PET-OMat-S (machine-learned potential) predicts that In2CuV (space group No. 123) has a ΔHf of 0.2 eV per atom. rVV10+SOC predicts that CoNbSe2 (space group No. 115) (under biaxial strain of +2.4% in the (001) plane) has a net magnetic moment μ of 0.1 Bohr magnetons per atom. PBEsol+D3 gives CuH (space group No. 186) (under biaxial strain of +2.4% in the (0001) plane) an electron band mass of 0.16 m_0. vdW-DF gives TiZnCl6 (space group No. 225) an isotropic shear modulus μ (Hill approximation) of 12.70 GPa, an E_Hill of 33.97 GPa, a single-crystal elastic constant C11 of 52.02 GPa, a single-crystal elastic constant C12 of 26.04 GPa and a single-crystal elastic constant C44 of 12.52 GPa. LDA (VWN) gives Cu6Ta7 (space group No. 166) a density of electronic states g(E) within roughly 0.4 eV on either side of the Fermi level of 0.782 states/eV per atom. SevenNet-l3i5+D3(BJ) (machine-learned potential) gives SbICl6 (space group No. 113) a bulk modulus B of 7 GPa. PBEsol+DMFT gives Ir3Fe13 (space group No. 123) a largest lasting magnetic moment of any d shell in the paramagnetic regime of 2.324 μ_B and an instantaneous d-shell moment (maximum over sites) of 2.635 μ_B. GGA-PBEsol predicts that LaY3Ag4O4 (space group I4mm) (+2% biaxial strain in the (100) plane) has a computed VBM–CBM gap of 0.0 eV. HSE gives Pb3Co2Y3 (space group No. 12) a density of electronic states g(E) within roughly 0.2 eV on either side of the Fermi level of 0.429 states/eV per atom. MACE-MPA-0 (machine-learned potential) gives Cu3CrLa2P4 (space group No. 115) (remark: without LO-TO splitting) a top zone-centre optical mode of 265 cm^-1. SCAN+rVV10 predicts that Zn3Cd3S2Te4 (space group No. 156) has an orientationally averaged effective hole mass (harmonic average) of 0.258 m_0. r2SCAN+rVV10 predicts that HgZn2P6F6 (space group No. 12) has a volume per atom of 16 Å³/atom. GGA-PBEsol predicts that Ba4CuAgSi6 (space group Fmm2) has a D_calc of 4.926 g/cm3, a mean distance to the closest neighbouring atom of 2.734 Å, an a-axis length of 8.412 Å, a unit-cell parameter b of 9.815 Å, a c-axis lattice parameter of 14.52 Å and a mean Ag-site bond distance (CN = 3) of 2.502 Å. HSE predicts that GaNi6Fe5 (space group No. 12) has a density of electronic states g(E) within roughly 0.4 eV on either side of the Fermi level of 0.252 states/eV per atom, a spin polarisation in the vicinity of the Fermi level of -16.60 % and a largest on-site spin moment of 3.366 μ_B. GGA-PBEsol gives Ni3Au3Co (space group No. 44) an a-axis length of 2.727 Å, a unit-cell parameter b of 3.379 Å, a c-axis lattice parameter of 20.28 Å, a D_calc of 14.68 g/cm3 and a mean distance to the closest neighbouring atom of 2.516 Å. PBEsol+DMFT predicts that TaFeAgO6 (space group P312) (on the lattice of TaRuAgO6) has a largest lasting magnetic moment of any d shell in the paramagnetic regime of 2.934 μ_B and an instantaneous d-shell moment (maximum over sites) of 3.202 μ_B.